| formula | symmetry | case | theory | result |
|---|---|---|---|---|
| rhombohedral InGaNAs (11-20) | R3m | 7.1 Å slab | DFT-LDA | mean nearest-neighbour distance 2.132 Å; geometric slab thickness excluding atomic radii 6.799 Å; separation of the closest pair of atoms 1.897 Å |
| rhombohedral Pb4SnS5 (lead tin sulfide) | R-3m | (11-20)-oriented surface, 4.2 Å slab | DFT (PBE) | mean nearest-neighbour distance 2.702 Å; geometric slab thickness excluding atomic radii 2.062 Å; separation of the closest pair of atoms 2.624 Å |
| orthorhombic Ni-Cu-Sn compound Ni2CuSn (100) | Ama2 | 4.2 Å slab | DFT (PBEsol) | mean nearest-neighbour distance 2.485 Å; geometric slab thickness excluding atomic radii 2.608 Å; separation of the closest pair of atoms 2.394 Å |
| V2ClF2Br3 | - | ultrathin sheet | DFT (r2SCAN) | mean nearest-neighbour distance 2.229 Å; vertical height h between the lowest and highest atoms 3.042 Å; unit-cell edge length a 6.000 Å; cell length b 10.61 Å; average bond length from Cl to its 2 closest atoms 2.432 Å; average bond length from F to its 2 closest atoms 1.971 Å |
| hcp Au (10-10) | - | 20.2 Å slab | DFT (PBE) | mean nearest-neighbour distance 2.883 Å; geometric slab thickness excluding atomic radii 18.10 Å; separation of the closest pair of atoms 2.858 Å |
| monoclinic WGeSi (010) | Cm | 4.6 Å slab | DFT (PBEsol) | mean nearest-neighbour distance 2.528 Å; geometric slab thickness excluding atomic radii 3.157 Å; separation of the closest pair of atoms 2.384 Å |
| monoclinic Li3Al2GaO6 (lithium aluminum gallium oxide) | C2/m | (010)-oriented surface, 4.3 Å slab | DFT (r2SCAN) | mean nearest-neighbour distance 1.855 Å; geometric slab thickness excluding atomic radii 2.902 Å; separation of the closest pair of atoms 1.740 Å |
| monoclinic ordered PbS0.8Se0.2 (010) | C2/m | 8.6 Å slab | DFT (PBE) | mean nearest-neighbour distance 2.763 Å; geometric slab thickness excluding atomic radii 6.572 Å; separation of the closest pair of atoms 2.742 Å |
| CsRbCl2 | P-3m1 | (10-10) surface, 12.0 Å film | DFT (PBEsol) | mean nearest-neighbour distance 3.230 Å; geometric slab thickness excluding atomic radii 10.00 Å; separation of the closest pair of atoms 3.146 Å |
| trigonal MnFeTe2 (manganese iron telluride) | P-3m1 | (11-20)-oriented surface, 8.3 Å slab | DFT (PBE) | mean nearest-neighbour distance 2.630 Å; geometric slab thickness excluding atomic radii 6.659 Å; separation of the closest pair of atoms 2.601 Å |
| orthorhombic W2MoSi6 (tungsten molybdenum silicide) | Immm | (001)-oriented surface, 4.8 Å slab | DFT (PBE) | mean nearest-neighbour distance 2.556 Å; geometric slab thickness excluding atomic radii 3.141 Å; separation of the closest pair of atoms 2.551 Å |
| hexagonal ZrMoN2 (zirconium molybdenum nitride) | P-6m2 | (11-20)-oriented surface, 8.9 Å slab | DFT (PBEsol) | mean nearest-neighbour distance 2.100 Å; geometric slab thickness excluding atomic radii 7.587 Å; separation of the closest pair of atoms 2.022 Å |
| Cs2NaBr3 | P-3m1 | (11-20) surface, 7.1 Å film | DFT (PBEsol) | mean nearest-neighbour distance 3.210 Å; geometric slab thickness excluding atomic radii 5.212 Å; separation of the closest pair of atoms 2.898 Å |
| FeCo | Cmmm | (010) surface, 16.2 Å film | DFT (PBE) | mean nearest-neighbour distance 2.431 Å; geometric slab thickness excluding atomic radii 14.24 Å; separation of the closest pair of atoms 2.379 Å |
| 1T-TiTe2 | - | ultrathin sheet, 5-layer slab | r2SCAN+D3(BJ) | mean nearest-neighbour distance 2.763 Å; vertical height h between the lowest and highest atoms 29.86 Å; mean interlayer d-spacing 6.609 Å |
| CsCl-type SiRu (110) | Pm-3m | 6.2 Å slab | DFT (PBEsol) | mean nearest-neighbour distance 2.483 Å; geometric slab thickness excluding atomic radii 4.152 Å; separation of the closest pair of atoms 2.445 Å |